We ran vdW-DF-cx on the Ca-La-Au-In compound CaLaAuIn (F-43m) (remark: without LO-TO splitting) and found that its ω_max(Γ) is 169 1/cm.
We ran DFT-PBEsol on the Sr-Ti-Pt-In compound SrTiPt2In (I-4m2) (in the unit cell of SrTiPt2Al) (remark: without LO-TO splitting) and found that its ω_max(Γ) is 240 1/cm.
When the palladium antimonide Pd7Sb (Fm-3m) is calculated with MACE-MPA-0 (machine-learned potential) (remark: without LO-TO splitting), the ω_max(Γ) is 206 1/cm.
We ran DFT-HSE06 on C54 Ge2Ti (Fddd) (ε_[001] = -1%, uniaxial) (remark: without LO-TO splitting) and found that its ω_max(Γ) is 334 1/cm.
We ran DFT-r2SCAN on the magnesium cadmium copper sulfide Mg2CdCuS4 (R3m) (remark: without LO-TO splitting) and found that its ω_max(Γ) is 364 1/cm.
When Zr2AuAl3 (R-3m) is calculated with HISS (remark: without LO-TO splitting), the ω_max(Γ) is 475 1/cm.
When MnGa2S4 (I-4) (+3% biaxial strain in the (001) plane, other dimensions held) is calculated with DFT-HSE06 (remark: without LO-TO splitting), the ω_max(Γ) is 348 1/cm.
We ran vdW-DF2 on LiCu3 (Pm-3m) (+1.2% shear strain between [110] and [001]) (remark: without LO-TO splitting) and found that its ω_max(Γ) is 350 1/cm.
We ran DFT-r2SCAN on the Ti-Ag compound Ti2Ag (I4/mmm) (ε_[001] = -1.5%, uniaxial) (remark: without LO-TO splitting) and found that its ω_max(Γ) is 299 1/cm.
When the Sr-Ca-Pt-Au compound SrCaPtAu (F-43m) is calculated with SG4 (remark: without LO-TO splitting), the ω_max(Γ) is 183 1/cm.
We ran DFT-PBEsol on the Co-Pt-Ni compound CoPt4Ni (P4/mmm) (ε_[100] = +1.5%, uniaxial) (remark: without LO-TO splitting) and found that its ω_max(Γ) is 249 1/cm.
When the yttrium cobalt platinum boride Y2CoPtB (P4/mmm) is calculated with MACE-MPA-0 (machine-learned potential) (remark: without LO-TO splitting), the ω_max(Γ) is 697 1/cm.